Calculated properties

rigid-ion Morse (force field) predicts that zinc aluminate spinel (-1% biaxial strain in the (001) plane) has a strain energy of 1.372 meV/atom and an average in-plane stress (tensile positive) of -2.396 GPa.
rVV10 predicts that 2H-tin disulfide (+1.6% biaxial strain in the (10-10) plane, other dimensions held) has a strain energy of 3.204 meV/atom and an average in-plane stress (tensile positive) of 1.296 GPa.
r2SCAN+D3(BJ) gives HfSe3 (space group P21/m) (+0.75% uniaxial strain along [010]) a strain energy of 0.499 meV/atom and a σ (uniaxial, tension positive) of 0.943 GPa.
r2SCAN meta-GGA predicts that K2Ag2ThS4 (space group C2/m, monoclinic) (+0.8% uniaxial strain along [100]) has a strain energy of 0.358 meV/atom and a σ (uniaxial, tension positive) of 0.564 GPa.
DFT (PBEsol) gives ilmenite-type ZnSiO3 (space group R-3) (-1.5% uniaxial strain along [1-100]) a strain energy of 2.123 meV/atom and a σ (uniaxial, tension positive) of -4.965 GPa.
r2SCAN+rVV10 predicts that Pb4SnTe5 (space group R-3m, rhombohedral) (-3% biaxial strain in the (0001) plane, other dimensions held) has a strain energy of 20.61 meV/atom and an average in-plane stress (tensile positive) of -3.478 GPa.
r2SCAN meta-GGA predicts that monoclinic Cu2SiS3 (space group Cc) (+3.6% uniaxial strain along [001], other dimensions held) has a strain energy of 9.967 meV/atom and a σ (uniaxial, tension positive) of 4.943 GPa.
r2SCAN+D3(BJ) gives WMoS3Se (space group P3m1, trigonal) (+3.6% uniaxial strain along [0001]) a strain energy of 2.939 meV/atom and a σ (uniaxial, tension positive) of 1.421 GPa.
DFT (PBEsol) predicts that CaMgPH (space group R-3m, rhombohedral) (+2% biaxial strain in the (11-20) plane) has a strain energy of 4.536 meV/atom and an average in-plane stress (tensile positive) of 1.947 GPa.
rVV10 gives GePTe3 (space group R-3, rhombohedral) (+1.5% biaxial strain in the (0001) plane) a strain energy of 2.884 meV/atom and an average in-plane stress (tensile positive) of 0.974 GPa.
PET-OMat-S+D3(BJ) (machine-learned potential) predicts that Cd3ZnTe4 (space group Amm2, orthorhombic) (+3% uniaxial strain along [100]) has a strain energy of 3.346 meV/atom and a σ (uniaxial, tension positive) of 1.097 GPa.
DFT (PBEsol) predicts that KCuO (space group I4/mmm, tetragonal) (-3% biaxial strain in the (001) plane) has a strain energy of 9.666 meV/atom and an average in-plane stress (tensile positive) of -2.843 GPa.